r²SCAN+rVV10 gives NaCl-type MgO with 2 Ti on Mg sites and 2 vacant Mg sites in 16 formula units (lowest-energy config. found, stress = 0, SG C2/m) (remark: not checked against measurements) an average Mg–ligand bond length of 2.082 Å, a shortest Mg bond length of 1.964 Å, a CN_eff(Mg) of 5.7, a maximum displacement d_max of Mg from its ideal site of 0.14 Å, an average Ti–ligand bond length of 1.962 Å and a shortest Ti bond length of 1.831 Å.